We ran DD-PBE0 on HSE06 geometries on the In<sub>Ga</sub>–V<sub>Ga</sub> pair in GaN (charge 0, spin 3/2, about Cs symmetry, nucleus: Ga with 4 N at 1.92 to 1.95 Å, 5.2 Å from the atom with the most spin, mean of 2 alike) and found that its e²qQ/h for ⁶⁹Ga is 10.4 MHz and its local spin population from Voronoi analysis is -0.005 electrons.
We ran r²SCAN on HSE06 geometries on the Sn<sub>Ga</sub>–V<sub>Ga</sub> pair in monoclinic Ga<sub>2</sub>O<sub>3</sub> (charge 0, spin 1, on the Ga site with 4 O at a mean 1.84 Å and the Ga site with 4 O at a mean 1.84 Å, about C2h symmetry, nucleus: Ga with 4 O at 1.82 to 1.86 Å, 4.28 Å from the atom with the most spin, mean of 2 alike) and found that its e²qQ/h for ⁶⁹Ga is 15.0 MHz and its local spin population from Voronoi analysis is 0.000 electrons.